{"compound": "Br2 Cl4 Cu2 Sn1", "space_group": "P1", "method": "hybrid DFT (HSE06)", "formation energy [eV per atom]": -0.77}
{"compound": "Co1 Fe3 Lu1 Y1", "space_group": "P63mc", "method": "DFT (r2SCAN)", "formation energy [eV per atom]": -0.08}
{"compound": "BaSrCe2O6", "space_group": "R3", "method": "DFT (r2SCAN)", "formation energy [eV per atom]": -3.38}
{"compound": "Rh2Pt7B", "space_group": "R3m", "method": "DFT (r2SCAN)", "total magnetic moment per atom [Bohr magnetons per atom]": 0.14}